Calculated properties

At the PBEsol on HSE06 geometries level, Pt_Ti in rutile (O2Ti) (charge +1, spin 1/2, about C1 symmetry, nucleus: O with 3 Ti at 1.93 to 1.99 Å, 2.76 Å from the atom with the most spin, mean of 2 alike) shows an isotropic hyperfine interaction with the oxygen-17 nucleus of -2.12 MHz, an A_dip(¹⁷O) (A∥ = A_iso + 2A_dip) of -3.18 MHz, a ¹⁷O NQCC of 1.15 MHz and a spin-up minus spin-down electron count in the atom's Voronoi cell of 0.019 electrons.
At the r2SCAN meta-GGA level, an O atom (neighbours Zn at 1.97 Å (which has 4 O), Zn at 2.01 Å (5 O), Zn at 2.01 Å (4 O), In at 2.21 Å (5 O)) in amorphous In-Zn oxide (In:Zn = 1:5) (defect-free, quenched sample 4) (remark: not checked against measurements; a learned potential made the glass) shows an initial-state ΔBE(O 1s) vs. the O mean in the defect-free film of 0.05 eV.
At the rev-vdW-DF2 level, TaBr adsorbed on Al-terminated Al3Ta(110) precovered with 2.9 I per nm² (1.4 nm² cell) (remark: an adsorbed state may be short-lived) shows a shortest adsorbate-surface Ta-Ta bond length of 2.66 Å, a shortest interfacial Ta–Al bond, adsorbate Ta to surface Al of 2.70 Å, a shortest interfacial Br–Al bond, adsorbate Br to surface Al of 2.55 Å and a d_Ta–Br of the adsorbed species of 2.76 Å.
According to r2SCAN+rVV10, AlN in the flat-layer P6_3/mmc-type hexagonal structure (planarity imposed), with Mg on 8.33% and Zr on 8.33% of cation sites (clamped to the wurtzite phase's (0001) plane at +3% biaxial strain, one quasi-random Al40Mg4Zr4N48 cell) (remark: not checked against measurements) has a total energy relative to the wurtzite-structure film of 135.9 meV per formula unit.
According to harmonic transition-state theory on r2SCAN+rVV10//rev-vdW-DF2, the reaction Ru(dmbd)(CO)3* → Ru(CH3C(CH)C(CH2)CH3)(CO)3* + H* on Ru(0001) precovered with 7.5 NH per nm² (1.59 nm² cell, dmbd: 2,3-dimethylbutadiene) (remark: the same calculation in rev-vdW-DF2 missed its lab check on clean surfaces' barriers; a ligand is bound by another atom than usual; the layer has a lower arrangement that the search missed; may be too fast, as any rise to the separated fragments isn't counted) has a log10(kf/s⁻¹) at 200 °C of 3.0, a log10(kf/s⁻¹) at 300 °C of 5.0 and a log10(kf/s⁻¹) at 400 °C of 6.3.
At the rev-vdW-DF2 + harmonic transition-state theory level, outward diffusion of O at the TiN(100) surface (1.4 O atoms/nm², from its most stable site up to 2.15 Å deep to that on the surface) (remark: not checked against measurements; a host atom moved far off its site) shows a lg(k/s⁻¹) at 200 °C of 12.4, a lg(k/s⁻¹) at 300 °C of 12.5 and a lg(k/s⁻¹) at 400 °C of 12.5.
According to LAK on r2SCAN geometries, an O atom (bonded to 1 In, 2 Ga and 1 Zn; 3.91 Å from the defect) at an O vacancy holding two H (charge 0; as two H on metals; the missing O was bonded to 1 In, 1 Ga and 1 Zn; nearest metals Ga at 1.7 Å, Zn at 2.1 Å, In at 2.3 Å, Ga at 3.3 Å and Ga at 3.7 Å) in amorphous multicomponent oxide with In, Ga and Zn cations in a mole ratio of 1:4:1 (remark: such values missed their lab check; a learned potential made the glass) has an electric quadrupole coupling constant C_Q of the O-17 nucleus of 3.75 MHz.
At the r2SCAN on HSE06 geometries level, Zn_Al in wurtzite AlN (charge +1, spin 1, about Cs symmetry, nucleus: N with 3 Al at 1.86 to 1.91 Å and 1 Zn at 1.92 Å, 3.27 Å from the atom with the most spin, mean of 2 alike) (remark: in a test radical the isotropic part was over 25% off the all-electron value) shows a ¹⁴N isotropic hyperfine coupling constant of 4.26 MHz and a ¹⁴N anisotropic hyperfine constant b (A∥ = a + 2b) of 3.43 MHz.